Simulation summary

- BaCdCl4 (No. 125): r2SCAN+rVV10 field gradient Vzz (Ba) 3.18 ×10²¹ V/m², field gradient's asymmetry (Ba) 0.00, quadrupole coupling size (Ba) 18.2 MHz, highest NQR line (Ba) 9.09 MHz, field gradient Vzz (Cd) -5.24 ×10²¹ V/m², field gradient's asymmetry (Cd) 0.00
- C24H28Ni2 (No. 2): r2SCAN+rVV10 field gradient Vzz (Ni) 8.57 ×10²¹ V/m², field gradient's asymmetry (Ni) 0.66, quadrupole coupling size (Ni) 33.6 MHz, highest NQR line (Ni) 18.0 MHz
- GdMoC2 (No. 62): DFT-r2SCAN field gradient Vzz (Gd) -4.86 ×10²¹ V/m², field gradient's asymmetry (Gd) 0.54, quadrupole coupling size (Gd) 149 MHz, highest NQR line (Gd) 78.1 MHz, field gradient Vzz (Mo) -6.21 ×10²¹ V/m², field gradient's asymmetry (Mo) 0.88
- Ga5P3Se2S (No. 25): DFT-r2SCAN field gradient Vzz (Se) -18.1 ×10²¹ V/m², field gradient's asymmetry (Se) 0.10, field gradient Vzz (S) -14.5 ×10²¹ V/m², field gradient's asymmetry (S) 0.68, quadrupole coupling size (S) 24.3 MHz, highest NQR line (S) 13.0 MHz
- WMoCr4 (F-43m): DFT-r2SCAN field gradient Vzz (W) 0.00 ×10²¹ V/m², field gradient Vzz (Mo) 0.00 ×10²¹ V/m², field gradient Vzz (Cr) -1.96 ×10²¹ V/m², field gradient's asymmetry (Cr) 0.00, quadrupole coupling size (Cr) 7.09 MHz, highest NQR line (Cr) 3.55 MHz
- CaLaGa3O7 (P21): DFT-r2SCAN field gradient Vzz (Ca) -3.96 ×10²¹ V/m², field gradient's asymmetry (Ca) 0.34, quadrupole coupling size (Ca) 3.91 MHz, highest NQR line (Ca) 0.828 MHz, field gradient Vzz (La) -16.0 ×10²¹ V/m², field gradient's asymmetry (La) 0.65
- K2NiF4-type K2FeF4: r2SCAN+U field gradient Vzz (K) -1.25 ×10²¹ V/m², field gradient's asymmetry (K) 0.00, quadrupole coupling size (K) 1.83 MHz, highest NQR line (K) 0.913 MHz, field gradient Vzz (Fe) 17.6 ×10²¹ V/m², field gradient's asymmetry (Fe) 0.00
- HgBiAs (No. 160): r2SCAN+rVV10 field gradient Vzz (Bi) -12.1 ×10²¹ V/m², field gradient's asymmetry (Bi) 0.00, quadrupole coupling size (Bi) 123 MHz, highest NQR line (Bi) 20.5 MHz, field gradient Vzz (As) -0.69 ×10²¹ V/m², field gradient's asymmetry (As) 0.00
- Y4Bi2AsTe (No. 10): r2SCAN+rVV10 field gradient Vzz (As) -1.49 ×10²¹ V/m², field gradient's asymmetry (As) 0.18, quadrupole coupling size (As) 11.2 MHz, highest NQR line (As) 5.63 MHz, field gradient Vzz (Te) -3.73 ×10²¹ V/m², field gradient's asymmetry (Te) 0.08
- BiFe2CmO6 (No. 26): r2SCAN+U field gradient Vzz (Bi) -15.7 ×10²¹ V/m², field gradient's asymmetry (Bi) 0.05, quadrupole coupling size (Bi) 160 MHz, highest NQR line (Bi) 26.7 MHz, field gradient Vzz (Fe) 0.58 ×10²¹ V/m², field gradient's asymmetry (Fe) 0.75
- Y5CuTe4 (No. 87): r2SCAN+rVV10 field gradient Vzz (Cu) -5.75 ×10²¹ V/m², field gradient's asymmetry (Cu) 0.00, quadrupole coupling size (Cu) 30.6 MHz, highest NQR line (Cu) 15.3 MHz, field gradient Vzz (Te) 5.53 ×10²¹ V/m², field gradient's asymmetry (Te) 0.63
- NaIrTl2H6 (No. 164): DFT-r2SCAN field gradient Vzz (Na) -3.37 ×10²¹ V/m², field gradient's asymmetry (Na) 0.00, quadrupole coupling size (Na) 8.48 MHz, highest NQR line (Na) 4.24 MHz, field gradient Vzz (Tl) 7.42 ×10²¹ V/m², field gradient's asymmetry (Tl) 0.00
- FeGa2TeO8 (No. 65): r2SCAN+U field gradient Vzz (Te) 1.53 ×10²¹ V/m², field gradient's asymmetry (Te) 0.36
- Mg2TiO4 (P4122): DFT-r2SCAN field gradient Vzz (Ti) -1.34 ×10²¹ V/m², field gradient's asymmetry (Ti) 0.24, quadrupole coupling size (Ti) 7.99 MHz, highest NQR line (Ti) 1.70 MHz
- BaMgPt (Pnma): DFT-r2SCAN field gradient Vzz (Ba) 4.73 ×10²¹ V/m², field gradient's asymmetry (Ba) 0.31, quadrupole coupling size (Ba) 27.0 MHz, highest NQR line (Ba) 13.7 MHz, field gradient Vzz (Mg) 0.91 ×10²¹ V/m², field gradient's asymmetry (Mg) 0.14
- Zr2Zn3 (No. 43): DFT-r2SCAN field gradient Vzz (Zr) 1.56 ×10²¹ V/m², field gradient's asymmetry (Zr) 0.41, quadrupole coupling size (Zr) 6.63 MHz, highest NQR line (Zr) 1.93 MHz
- CrNi3 (No. 139): DFT-r2SCAN field gradient Vzz (Cr) 1.63 ×10²¹ V/m², field gradient's asymmetry (Cr) 0.00, quadrupole coupling size (Cr) 5.92 MHz, highest NQR line (Cr) 2.96 MHz
- Sc2AgAu4Al (No. 166): DFT-r2SCAN field gradient Vzz (Sc) 0.29 ×10²¹ V/m², field gradient's asymmetry (Sc) 0.00, quadrupole coupling size (Sc) 1.52 MHz, highest NQR line (Sc) 0.326 MHz, field gradient Vzz (Ag) -1.28 ×10²¹ V/m², field gradient's asymmetry (Ag) 0.00
- SrPt3Sn2 (No. 191): DFT-r2SCAN field gradient Vzz (Sr) 0.55 ×10²¹ V/m², field gradient's asymmetry (Sr) 0.00, quadrupole coupling size (Sr) 4.05 MHz, highest NQR line (Sr) 0.675 MHz, field gradient Vzz (Sn) -15.3 ×10²¹ V/m², field gradient's asymmetry (Sn) 0.00
- KTlGa2Cl8 (No. 148): r2SCAN+rVV10 field gradient Vzz (Ga) -0.85 ×10²¹ V/m², field gradient's asymmetry (Ga) 0.00, quadrupole coupling size (Ga) 3.52 MHz, highest NQR line (Ga) 1.76 MHz
- CaYNi4In2 (Pmm2): DFT-r2SCAN field gradient Vzz (Ca) 1.70 ×10²¹ V/m², field gradient's asymmetry (Ca) 0.25, quadrupole coupling size (Ca) 1.68 MHz, highest NQR line (Ca) 0.358 MHz, field gradient Vzz (Y) 2.58 ×10²¹ V/m², field gradient's asymmetry (Y) 0.55
- AgPuCl6 (R-3): r2SCAN+U field gradient Vzz (Ag) -0.97 ×10²¹ V/m², field gradient's asymmetry (Ag) 0.00, field gradient Vzz (Cl) 11.6 ×10²¹ V/m², field gradient's asymmetry (Cl) 0.29, quadrupole coupling size (Cl) 22.8 MHz, highest NQR line (Cl) 11.6 MHz
- C12H22CdCl2N4S2 (No. 2): r2SCAN+rVV10 field gradient Vzz (Cl) 6.02 ×10²¹ V/m², field gradient's asymmetry (Cl) 0.69, quadrupole coupling size (Cl) 11.9 MHz, highest NQR line (Cl) 6.40 MHz
- MgAu2 (Cmcm): DFT-r2SCAN field gradient Vzz (Mg) -0.18 ×10²¹ V/m², field gradient's asymmetry (Mg) 0.34, quadrupole coupling size (Mg) 0.875 MHz, highest NQR line (Mg) 0.257 MHz